DFT results

| crystal | space group | system | method | remark | vacuum work function [eV] |
|---|---|---|---|---|---|
| Ti2InGa | P4/mmm | (110) surface, 8.1 Å film | r2SCAN | - | 4.13 |
| In5P3As2 | C2 | (100) slab, 4.7 Å thick layer | optB88-vdW | doubtful | 4.37 |
| Ti5In2Sn | I4/mmm | (100) slab, 6.2 Å thick layer | HSE06 | - | 4.24 |
| RuP3 | P-1 | (001) slab, 10.9 Å thick layer | PBEsol | - | 5.13 |